Computed values

BeSSe4Zn4 (R3m), at the lattice parameters of BeCd4SSe4 / DD-r²SCANH / theoretical direct band gap: 2.273 eV
STeZn2 (R3m), biaxially strained by +3% in the (10-10) plane / PBEsol (remark: doubtful: the gap is so narrow that the bands may be crossed or inverted) / theoretical direct band gap: 0.060 eV
As4Li6LuY (C2/m), biaxially strained by +1% in the (100) plane / rVV10 (remark: doubtful: the gap is so narrow that the bands may be crossed or inverted) / theoretical direct band gap: 0.130 eV
Ba3Cu2Mg2P4 (P-3m1) / LDA (remark: doubtful: the gap is so narrow that the bands may be crossed or inverted) / theoretical direct band gap: 0.649 eV
BaIn2PbO6 (R-3) / r2SCAN / theoretical direct band gap: 2.358 eV
SnTeSe4 (C2/m) / optB88-vdW (remark: doubtful: the gap is so narrow that the bands may be crossed or inverted) / theoretical direct band gap: 0.561 eV
Ge2S2Se4Te (C2), uniaxial [010] strain of -3%, laterally clamped / HSE06 (remark: doubtful) / theoretical direct band gap: 1.037 eV
HgMg3O4 (P3m1) / Hartree-Fock / theoretical direct band gap: 8.889 eV